Y4SnN2S [P-6m2], Te substituting for S, 1 in 4 by BLYP (remark: doubtful: it includes the strain energy of another functional's geometry) -> substitution energy 2.7 eV
LuAu4 intermetallic [I4/m] by PET-OMat-S (machine-learned potential) -> formation energy -0.6 eV per atom
PtNi3Al4 [I4/mmm] by PET-OMat-S (machine-learned potential) -> lowest optical phonon at the zone centre (negative if imaginary) 88.60 cm⁻¹
Ta5Mo2 [I4/mmm], (001) surface, 11.4 Å film by PBEsol -> density of states within about 0.2 eV of the Fermi level 1.022 states/eV per atom
SrTe2 [I4/mcm], (100) surface, 3.5 Å film by N12-SX -> theoretical smallest direct gap 1.613 eV
rubidium sodium bromide (Rb2Na3Br5) [C2/m], neutral V_Br (next to 4 Na), supercell size: 30 atoms, reference: pure elements by PET-OMat-S (machine-learned potential) -> formation energy 3.7 eV
potassium strontium tin bromide (K2SrSnBr6) [R3], neutral V_Br (site 2 of 2), 30-atom supercell by PBEsol -> net spin moment of the cell 1 μB, largest spin moment on one atom 0.309 μB
rubidium gallium bismuth hydride (RbGaBiH) [P3m1], Te_Bi, dopant: Te, 16.7% by HSE06 -> theoretical gap between filled and empty levels 0.000 eV